Calculated properties

Compound & Space group & System & Theory & Remark & Result \\
\hline
the reaction Hf(CH3)2Cp2* + H* → Hf(CH3)2(Cp)* + CpH* on Si-terminated HfSi(210) (axes b < c < a) & - & - & optB88-vdW//rev-vdW-DF2 & this method puts whole depositions too far uphill & ΔE$_{rxn}$ (species adsorbed separately) -0.39 eV \\
C & No. 227 & interstitial B atom, total magnetization (μB): 0 for q = -1, 1 for q = -2, metastable minimum for q = -1 & DD-r²SCAN & the same atoms are lower as another defect; such values missed their lab check & PL FWHM (0 K, hole capture, initial charge -2) 0.31 eV \\
Mg/Mo co-substituted HfO$_{2}$ (monoclinic, P21/c) with cation fractions of 3.12% and 3.12%, respectively & - & fully relaxed, single Hf$_{30}$MgMoO$_{64}$ SQS & r²SCAN+rVV10 & - & ⟨ε^S⟩, static relative permittivity 18.1; smallest principal static relative permittivity, strain-clamped 14.6; median principal value of the static relative permittivity tensor, constant strain 18.9; largest principal static dielectric constant at fixed strain 20.7 \\
Co & No. 194 & P substituting for Co at the basal ⟨a⟩ edge dislocation, b = 1/3⟨11-20⟩, line direction ⟨1-100⟩, slip plane (0001), one defect per 8.7 Å of dislocation line & RPBE & - & bulk value of the shortest P bond length 2.50 Å; q_Löwdin(P), bulk -0.54 e; Hirshfeld μ(P), bulk site 0.06 μ_B \\
In-Zn-O in the amorphous phase (In:Zn at. ratio 1:3) & - & O atom (bonded to 2 In and 2 Zn at 1.97 to 2.34 Å), defect-free, melt-quenched sample 5 & LAK on r²SCAN geometries & such values missed their lab check; a learned potential made the glass & electric quadrupole coupling constant C_Q of the O-17 nucleus -1.87 MHz \\
Al$_{2}$O$_{3}$ on the Ga-terminated (001) face of GaAs & - & O atom (bonded to 1 Al at 1.81 Å and 2 Ga at 1.91 Å; 1.9 Å from the defect's centre; 0.3 Å into the amorphous Al2O3 from the interface) at a Ga dangling bond (backed by two As and one O) (charge 0; spin moment 1 μB; 0.5 Å into the GaAs from the interface) in a stack & HSE06 ΔSCF & atoms' shifts narrowly missed their lab check; one small model of the interface; the mean of any spin-split line & O 1s CLS vs. mean BE inside defect-free a-Al$_{2}$O$_{3}$ -1.23 eV \\
reaction SiCl$_{4}$* → SiCl$_{3}$* + Cl* on Si-terminated TaSi$_{2}$(10$\bar{1}$2) precovered with 6.5 CH$_{3}$O per nm² & - & 1.53 nm² surface supercell & harmonic transition-state theory on r²SCAN+rVV10//rev-vdW-DF2 & the same calculation in rev-vdW-DF2 missed its lab check on clean surfaces' barriers; the barrier may be too high, as the path starts above the reactants' lowest state; the surface itself rearranges; the layer rearranges into a higher form than its reference, and a lower one may exist; the barrier may be too low, as DFT didn't follow the whole path; may be too fast, as any rise to the separated fragments isn't counted & base-10 logarithm of the forward reaction rate constant in s⁻¹ at 200 °C -2.5; base-10 logarithm of the forward reaction rate constant in s⁻¹ at 300 °C 0.2; base-10 logarithm of the forward reaction rate constant in s⁻¹ at 400 °C 2.2; log10 γ (reaction probability per gas-phase collision with the surface, no blocking by the layer, 300 °C) -13.0 \\
MoSi$_{2}$ & No. 139 & Mg-on-Si substitution & r2SCAN & not checked against measurements; may not be converged with the cell's size & dissolution energy of Mg with elemental bulk Mg and Si as reference states 1.26 eV \\
the reaction CHOH* → HCO* + H* on N-terminated ε-TaN(10-11) & - & - & harmonic transition-state theory on r²SCAN+rVV10//rev-vdW-DF2 & the same calculation in rev-vdW-DF2 missed its lab check on barriers & base-10 logarithm of the forward reaction rate constant in s⁻¹ at 200 °C 9.1; base-10 logarithm of the forward reaction rate constant in s⁻¹ at 300 °C 9.7; base-10 logarithm of the forward reaction rate constant in s⁻¹ at 400 °C 10.2; log₁₀(k_−1/s⁻¹), reverse step, per site with θ = 1 for each reacting adsorbate, T = 300 °C -9.4 \\
InAl3P4 & P-43m & interstitial Fe, an ordered alloy & DD-RSH-CAM & a lower state may be missing; this method missed its lab check on levels & E$_{ZPL}$ (hole capture, initial charge +1) 1.62 eV; E$_{rel}$ (h⁺ capture at q = +1) 0.29 eV; avg. phonon energy (h⁺ capture at q = +1) 35 meV; HR factor S, lower limit (h⁺ capture, charge state +1) 8.3; classical hole capture barrier (q = +1) 1.52 eV; photoluminescence peak energy for radiative recombination of a valence-band hole with the defect in charge state +1 1.33 eV \\
the reaction RuCl(CO)2* → RuCl(CO)* + CO* on Al/Ru-terminated RuAl(110) & - & - & rev-vdW-DF2 & this method puts whole depositions too far uphill & ΔE$_{rxn}$ (species adsorbed separately) -0.11 eV \\
Ga$_{2}$O$_{3}$ (amorphous) & - & O atom (bonded to 3 Ga; 2.75 Å from the defect) at interstitial H (charge +1; as a hydroxyl; nearest metals Ga at 2.4 Å, Ga at 2.4 Å, Ga at 2.5 Å, Ga at 2.5 Å and Ga at 2.6 Å) & LAK on r²SCAN geometries & such values missed their lab check; a learned potential made the glass & electric quadrupole coupling constant C_Q of the O-17 nucleus 5.14 MHz \\
aqueous cleavage of the Si-B bond of SiF3-BH3⁻ (a cluster model of boron-doped silicon) by HF & - & microsolvated by 3 extra waters, 1 mol/L etchant, associative route & ωB97M-V/SMD//B3LYP-D4 & this method missed its lab check; the change with temperature is unreliable & Δ‡G at 80 °C (greatest increase from the reactants or any preceding local minimum) 129.4 kJ/mol; decadic logarithm of the Eyring–Polanyi rate per bond in s⁻¹ at 80 °C with etchant at 1 mol dm⁻³ -6.3 \\
H-terminated InN(0001)-(2×2) with N adatoms & - & reaction CH3(g) + H* → CH4(g) (abstraction by a radical) at a surface N adatom, surface cell area 1.30 nm² & rev-vdW-DF2//r²SCAN+rVV10 & r2SCAN+rVV10 missed its lab check on barriers; a higher saddle may lie on the way; the barrier may be largely the molecule's release from another site & apparent barrier referenced to separated reactants 0.11 eV; reverse activation energy from the adsorbed products 0.26 eV \\
Ti substituting for Ni at the Σ9 (221)[1-10] symmetric tilt grain boundary in CsCl-type NiAl & - & 1.35 solute atoms per nm² & r2SCAN & not checked against measurements; a lower structure may exist & minimum E$_{seg}$ with respect to an equivalent bulk NiAl site (negative if bound) -1.23 eV \\
added Be atom in organosilicate glass (SiCOH), methyl-to-silicon ratio 2:3 & - & 0 charge state, average over supercells & HSE06 on r²SCAN geometries & not checked against measurements; the glass is a bond-switching model; charge or spin leaves the guest in some cells; a lower path may be missing & barrier to diffuse 10 Å from its lowest-energy site 3.42 eV \\
clean β-Si$_{3}$N$_{4}$(0001) slab & - & F atom (bonded to Si of the surface; F-surface Si 1.57 Å) of reacted MoF6 (split into F3Mo (on N) and 3 × F (on Si)), adsorbed at an areal density of 0.67/nm² & r²SCAN ΔSCF on r²SCAN+rVV10 geometries & not checked against measurements; the surface is metastable, as it has a lower form; other products may be lower & F 1s binding energy minus that of F bonded to Mo in gaseous MoF$_{6}$ -1.49 eV; ΔBE_initial(F 1s) vs. F bonded to Mo in MoF$_{6}$(g) -1.35 eV; final-state contribution to the F 1s core-level shift relative to F bonded to Mo in gas-phase MoF$_{6}$ -0.14 eV \\
Ti(CH3)Cl3 adsorbed on Al-terminated γ-TiAl(110) precovered with 3.7 CH3CH(CH2)CH3 per nm² & - & 1.37 nm² surface supercell & rev-vdW-DF2 & the layer rearranges into a higher form than its reference, and a lower one may exist; may include a further rebuilding of the surface & shortest Ti(adsorbate)–Ti(surface) bond length 2.70 Å; shortest Ti-Al distance (adsorbate Ti, surface Al) 2.78 Å; shortest C-Al distance (adsorbate C, surface Al) 2.21 Å; shortest Cl-Al distance (adsorbate Cl, surface Al) 2.33 Å; d(Ti–C) in the adsorbate 2.20 Å; maximum C-H bond length within the adsorbate 1.12 Å \\
hydroxylated monoclinic HfO2(-111), with 2.3 terminal OH and 2.3 bridging OH per nm² & - & reaction O-H* + CoCp(CO)2 → O-Co(CO)2* + CpH (first ligand exchange), 1.31 nm² cell & r²SCAN+rVV10 & - & length of the newly formed Co-O bond in the product 1.84 Å \\
F$_{2}$ on the fluorinated rutile SnO$_{2}$(110) surface carrying 4.7 terminal and 4.7 bridging F atoms per nm² & - & 0.78 intact molecules per nm² & rev-vdW-DF2//r²SCAN+rVV10 & not checked against measurements; depends on the slab's thickness & adsorption energy E$_{ads}$ (negative = exothermic) -0.11 eV \\
low quartz (SiO$_{2}$) & - & Al-on-Si substitution next to a S-on-O substitution, charge +3, C1 symmetry, local vibrational mode: the only one, mainly a stretch of O-S, in a phonon gap & RPBE at r²SCAN's lattice & its lab check passed, but had no case like this; the structure may be metastable in r2SCAN & mode frequency (harmonic) 879 1/cm \\
interstitial O$_{2}$ in amorphous Ga-Zn-O (Ga:Zn = 5:1) & - & adjacent to a void, where the charge 0 state is a triplet O$_{2}$ molecule with no metal bound to either O & HISS & a learned potential made the glass; not checked against measurements, and a related check on crystals missed; one site in one model & effective Hubbard correlation energy U of the defect 0.38 eV \\
clean (111) surface of iridium & - & band of the rock of CH2 bonded to two C (the lower in wavenumber of 2 such; 2 modes per cell) at the reacting site after the step Ru(EtCp)2 → C14H17Ru* + H* (Ru(EtCp)2 dissociates at a C-H bond of an ethyl's CH3), 1.0 nm² supercell & PBEsol & not checked against measurements; the product may have lower forms & IR band intensity per simulation cell (electric field along the surface normal) 2.1 km/mol \\
WC & No. 187 & vacancy-mediated Cr diffusion, substitutional on the W site, paired with V_W & RPBE on r²SCAN geometries & not checked against measurements; activation energies built on it missed their lab check & activation energy for migration within the (001) plane 3.66 eV; upper limit on the migration energy for diffusion in all three dimensions 4.02 eV; maximum saddle-point energy of the dopant-moving jumps, with the lowest dopant–vacancy pair as zero 2.91 eV \\
Mo(110) surface with θ_O = 0.5 ML in threefold hollow sites and (2×1) order & - & one impact of a neutral 50 eV Ar atom, incident at 55° from the normal, on a line that passes 1.28 Å from O 1.1 Å above the top and 1.56 Å from Mo at the top, slab at 0 K, depths below the host's highest atom, negative above it & r²SCAN molecular dynamics & one trajectory, not a mean & potential energy gain after 0.8 fs -0.03 eV; potential energy gain after 5 fs -0.01 eV; potential energy gain after 9.2 fs 0.30 eV; potential energy gain after 13.4 fs 2.08 eV; potential energy gain after 17.7 fs 5.95 eV; potential energy gain after 22.1 fs 7.03 eV \\
In-Ga-O in the amorphous phase (In:Ga at. ratio 1:2) & - & O atom (bonded to 1 In and 3 Ga; to 1 In and 2 Ga without the defect; 2.75 Å from the defect) at an O vacancy holding one H (charge -1; as H on metal; the missing O was bonded to 3 In and 1 Ga; nearest metals Ga at 1.8 Å, In at 2.2 Å, In at 2.4 Å, In at 2.7 Å and Ga at 2.8 Å) & r2SCAN & not checked against measurements; a learned potential made the glass; metals trap two of the electrons, and in HSE06 such forms are almost never as stable as charge +1; includes a lasting rearrangement of the glass; without the cell's charged background, about 0.2 eV higher per unit of positive charge; with the core hole its sign may differ & ΔE$_{B}$(O 1s, initial state) with respect to the pristine-film O average 0.02 eV; change in the atom's initial-state O 1s binding energy on introducing the defect 0.19 eV \\
five-coordinate site of ScF$_{3}$(100) & - & top Sc atom (originally bonded to 5 F) carrying 3 SCH3 (the surface has 3 F fewer), surface unit cell of 1.62 nm² & r²SCAN+rVV10 & a state may be metastable; includes a rearrangement of the surface & Bader atomic charge of Sc 2.11 e; total Bader charge on the ligands -1.82 e; displacement of the Sc atom away from the surface 0.12 Å; shortest bond distance from the Sc atom to the surface 1.99 Å; residual coordination number of the Sc atom to the surface 3 \\
In-Zn-O in the amorphous phase (In:Zn at. ratio 5:1) & - & O atom (bonded to 3 In and 1 Zn; 3.71 Å from the defect) at an O vacancy (charge 0; the missing O was bonded to 3 In; nearest metals In at 1.8 Å, In at 1.9 Å, In at 2.2 Å, Zn at 3.4 Å and Zn at 3.5 Å) & LAK on r²SCAN geometries & such values missed their lab check; a learned potential made the glass; it may ionize in a larger cell; includes a lasting rearrangement of the glass & electric quadrupole coupling constant C_Q of the O-17 nucleus 1.79 MHz \\
Mn substituting for Ti at the (131) twin boundary in C54 TiSi2 & - & 2.74 solute atoms per nm², with a the shortest axis and c the longest & PBEsol & the functionals differ on the solute's moment & Mn dopant magnetic moment 0.00 μ_B \\
O_i near the SiO$_{2}$/Si$_{0.75}$Ge$_{0.25}$(001) interface, Si$_{0.75}$Ge$_{0.25}$ strained to Si & - & depth of 2.4 Å in amorphous SiO$_{2}$ from interface 1, 2 Si neighbor(s) in charge state 0, 2 Si neighbor(s) in charge state -2 & HSE06 & one site in one model; the defect moves or rebonds away from this site; its depth differs with its charge; this method missed its lab check & E$_{t}$ − E$_{v}$ (0/-1), Si$_{0.75}$Ge$_{0.25}$ 0.15 eV; thermodynamic transition level (0/-1), energy below the conduction band edge of Si$_{0.75}$Ge$_{0.25}$ 0.76 eV; thermodynamic transition level ε(0/-1) relative to the valence band maximum of amorphous SiO$_{2}$ 4.25 eV; (0/-1) charge transition level below the CBM of amorphous SiO$_{2}$ 3.22 eV; E$_{t}$ − E$_{v}$ (-1/-2), Si$_{0.75}$Ge$_{0.25}$ 0.71 eV; thermodynamic transition level (-1/-2), energy below the conduction band edge of Si$_{0.75}$Ge$_{0.25}$ 0.20 eV \\
ZrHfO$_{4}$ & No. 7 & C-on-O substitution next to a La-on-Hf substitution, polar orthorhombic phase, Hf and Zr in alternate (001) planes, charge 0, spin 1/2, on the O site with 2 Hf and 2 Zr at a mean 2.19 Å, about C1 symmetry, nucleus: Zr with 6 O at 2.05 to 2.18 Å and 1 C at 2.59 Å, 2.59 Å from the atom with the most spin & HSE06 & this charge is never the stable one; the isotropic part lacks core polarization & anisotropic component (A∥ − A$_{iso}$)/2 of the ⁹¹Zr hyperfine tensor -8.87 MHz \\
the second transition state in the aqueous cleavage of the Si-C bond of Si(OH)2-CH2 in the ring Si(OH)2CH2(SiH2CH2) (a cluster model of SiC or SiCO) by OH⁻ & - & 3 further explicit waters, etchant at 1 mol/L, associative path; at this point: Si-C breaks and H transfer & ωB97M-V/SMD//B3LYP-D4 & - & Wiberg bond index (WBI) for the Si-C bond to the departing group 0.26; IAO charge on the central Si atom 1.74 e; q$_{IAO}$(leaving C) -1.23 e \\